r2SCAN+SOC gives a (100)-oriented surface of monoclinic Ga₆PAs₅ (C2, no. 5) (film thickness 6.0 Å) a conduction band minimum below the vacuum level of 4.76 eV.
DFT-LDA gives the (100) surface of K2CuVSe4 (Fddd) (5.5 Å film) a conduction band minimum below the vacuum level of 3.97 eV.